First-principles data

rhombohedral GaLu2Te in R-3m by HISS → computed band gap 0.00 eV
monoclinic GaMoOBr4 in C2 by PBEsol+DMFT → computed band gap 0.00 eV
Cs4ZnSb2 in R-3m by DFT (PBEsol) → bulk modulus 11 GPa
cubic Al4YSr in F-43m, (110) in-plane biaxial strain of +0.5% by HSE06 hybrid DFT → computed band gap 0.00 eV